DFT results

We ran HSE on tetragonal Ba4Sm4Zn2Ni2Mn2Fe2O21 in P-4m2 (remark: 4f levels left out) and found that its computed minimum direct band gap is 1.95 eV. When triclinic YAu2InSe5 in P-1 is calculated with r²SCAN+rVV10, the mean atomic volume is 27.6 Å^3/atom. We ran r²SCAN on the tetragonal ZnBe(SeO4)2(001) surface in P-4 and found that its γ_surf is 0.68 J m-2. We ran DFT-LDA on rhombohedral Ca2Si3S in R-3m (compare: mixture) and found that its V_LDA is 21.08 Å^3/atom and its LDA formation energy is -0.970 eV/atom. When RbLiFe2O4 in P21/c is calculated with r²SCAN+U, the largest site-resolved magnetic moment is 3.67 μ_B, the saturation magnetisation μ_0M_s is 0.00 T and the magnetic energy difference ΔE = E_other − EFM (lowest-energy other order) is -308 meV per magnetic atom. When tetragonal TaNb4Fe4Si4 in I4/m is calculated with r²SCAN, the mean atomic volume is 14.4 Å^3/atom. When monoclinic CoWO4(CO2) in Pc is calculated with r²SCAN+U+rVV10, the mean atomic volume is 11.8 Å^3/atom. We ran r²SCAN on rhombohedral Al4C3 in R-3m and found that its computed band gap is 1.71 eV. As measured, it has a band gap of 2.0 eV (approximate value). When SrSnO in C2/m is calculated with r²SCAN, the ΔHf is -1.92 eV/atom. When tetragonal Ni3Ga2Sb4 in I4/mmm is calculated with r²SCAN+rVV10, the mass density is 7.13 g/cm³, the energy relative to competing phases is 431 meV/atom, the cohesive energy Ec is 3.40 eV/atom and the electronic density of states at the Fermi level N(EF) is 0.42 per eV per atom. When Mg3O2(SeO3) in P-1 is calculated with r²SCAN+rVV10, the computed band gap is 3.74 eV. We ran r²SCAN on tetragonal Ti5GeSb2 in I4/mcm and found that its mass density is 6.57 g/cm³, its energy relative to competing phases is -23 meV/atom, its cohesive energy Ec is 4.71 eV/atom and its electronic density of states at the Fermi level N(EF) is 0.80 per eV per atom. When the tetragonal ThMn2GaSi(110) surface in I4mm is calculated with r²SCAN, the γ_surf is 1.72 J m-2. When trigonal Li5GaS4 in P3_121 is calculated with r²SCANh, the mean atomic volume is 16.8 Å^3/atom. We ran r²SCAN on RuAl2Sn4 in I4/mmm and found that its computed band gap is 0.00 eV. We ran r²SCAN on tetragonal AcNbO4 in I4_1/a and found that its mass density is 6.94 g/cm³, its energy relative to competing phases is -105 meV/atom and its cohesive energy Ec is 6.98 eV/atom. When PdRu2O4 in Pmn21 is calculated with r²SCAN, the mean atomic volume is 11.9 Å^3/atom. When Fe3GaO6 in R3 is calculated with HSE, the magnetic moment per atom is 0.50 μB per atom. When monoclinic MgV4O5 in C2/m is calculated with r²SCAN+U, the mean atomic volume is 11.1 Å^3/atom. When orthorhombic copper metagermanate in Pnma is calculated with r²SCANh, the ΔHf is -1.31 eV/atom. When the tetragonal Y7Zn2H10(001) surface in I4/mmm is calculated with r²SCAN, the γ_surf is 1.49 J m-2. We ran r²SCAN+rVV10 on triclinic MgSe3 in P-1 (spin-unpolarized) and found that its mean atomic volume is 23.7 Å^3/atom. We ran r²SCAN on monoclinic Ca4HfAs4 in C2/m and found that its magnetic moment per atom is 0.00 μB per atom. We ran HSE on monoclinic Zn4O2NF in P2_1/m and found that its computed minimum direct band gap is 2.34 eV.